Simulation summary

formula	case	method	remark	quadrupole coupling eQVzz/h of ⁷³Ge [MHz]	net spin on the atom (in its Voronoi cell) [electrons]
quartz-type GeO2	pair made of a substitutional P impurity at the Ge site and a substitutional Al impurity at the Ge site, charge +1, spin 1/2, about C1 symmetry, nucleus: Ge with 4 O at 1.72 to 1.83 Å, 1.83 Å from the atom with the most spin	PBEsol on HSE06 geometries	HSE06, which gave the structure, may spread the hole too far	-31.0	-0.006